Calculated properties

Compound  System  Functional  Remark  Second-moment width √M2 of the full In, Ga and H ESR hyperfine envelope [mT]  Root-mean-square width of the entire electron spin resonance spectrum arising from indium, gallium and hydrogen hyperfine interactions (neglecting the nucleus that broadens it most) [mT]  Spin-density participation ratio normalised to a cell of about 170 atoms
amorphous InGaZnO4 cooled from the melt at 270 K/ps  O vacancy (charge +1; the missing O was bonded to 1 In, 1 Ga and 2 Zn; nearest metals Ga at 1.6 Å, Zn at 2.1 Å, In at 2.3 Å, Zn at 2.7 Å and Ga at 3.4 Å)  HSE06 on r²SCAN geometries  not checked against measurements; a learned potential made the glass; the structure isn't a minimum in HSE06; this form is never the stable one in HSE06  69.7  3.8  0.037